DFT results

formula	space group	functional	result
MnSb₄O₆Cl₂	P2₁2₁2₁	r2SCAN+U	n(Mn 3d) per atom summed over filled states 5.2; VBM-referenced center of mass of the occupied Mn 3d partial DOS -2.41 eV; n(Sb 5s) per atom summed over filled states 1.6; VBM-referenced center of mass of the occupied Sb 5s partial DOS -6.28 eV; n(Sb 5p) per atom summed over filled states 1.5; VBM-referenced center of mass of the occupied Sb 5p partial DOS -3.82 eV
Ca₂AuGeSi₂	Fmmm	r²SCAN	ρλ along the worst axis 105 ×10⁻¹⁶ Ω m²
Ti₆Si₂S	P6̄2m	r²SCAN	reflectance (λ = 450 nm) 51 %; reflectance (λ = 550 nm) 49 %; reflectance (λ = 633 nm) 60 %; reflectance (λ = 650 nm) 61 %
LaRhZn11	C2/m	r²SCAN	46 component of the elastic stiffness tensor in Voigt notation -0.8 GPa
KOsOCl₄	C2/m	r2SCAN+rVV10	first-neighbor distance r(Os–O) 1.87 Å; first-neighbor distance r(Os–Cl) 2.33 Å; first-neighbor distance r(K–Cl) 3.11 Å
CaEuAu₂Sb₂	P3m1	r2SCAN+rVV10	Eu-projected spin moment magnitude from a calculation with spin-orbit coupling 6.84 μ_B; total spin moment (SOC included) 6.97 μB per formula unit
Zr₄InC₂P	P6̄m2	r²SCAN	average interband contribution to Im(ε) in the 800–2500 nm range 18
ludwigite-type Ni₂AlO₂(BO₃)	-	r2SCAN+U	⟨q_Bader⟩(Ni) 1.34 e; ⟨q_Bader⟩(Al) 2.59 e; ⟨q_Bader⟩(B) 2.41 e; ⟨q_Bader⟩(O) -1.54 e
Cs₃Rb₂ReO₆	C2/m	r²SCAN	mean atoms-in-molecules (AIM) basin volume for Cs 32.4 Å³; mean atoms-in-molecules (AIM) basin volume for Rb 24.5 Å³; mean atoms-in-molecules (AIM) basin volume for Re 8.9 Å³; mean atoms-in-molecules (AIM) basin volume for O 15.2 Å³
CuAl₅	P4/mmm	r²SCAN	⟨q_Bader⟩(Cu) -1.29 e; ⟨q_Bader⟩(Al) 0.26 e
Y₃AgAl₃Si₂	P6̄2m	r²SCAN	colour parameter L* 77; CIELAB a* 4; b* coordinate in CIELAB colour space -2; CIELAB chroma C* 4
C₉H₈N₂O₇	Fdd2	r2SCAN+rVV10	n(N 2p) per atom summed over filled states 3.0; VBM-referenced center of mass of the occupied N 2p partial DOS -5.48 eV
Fe₄Al₃Ge	P4/mmm	r²SCAN	⟨q_Bader⟩(Fe) -1.12 e; ⟨q_Bader⟩(Al) 1.56 e; ⟨q_Bader⟩(Ge) -0.20 e
AgGaO(SeO₄)	C2/c	r2SCAN + spin-orbit coupling	r2SCAN-calculated gap including spin-orbit effects 1.18 eV
Na₃LaNp₂Te₆	C2/m	r2SCAN+rVV10 shifted to the HSE06 gap	calculated absorption onset relative to the band gap 0.62 eV; lowest photon energy with direct absorption coefficient α_dir ≥ 10 μm⁻¹ 2.19 eV; direct-transition absorption coefficient α(589 nm) 6.6 per μm; η_max of an ideal 0.5 μm thick solar cell (direct transitions only) 15.0 %
K₂PbUSe₄	P2/m	r2SCAN+rVV10	magnetic moment 0.00 Bohr magnetons per atom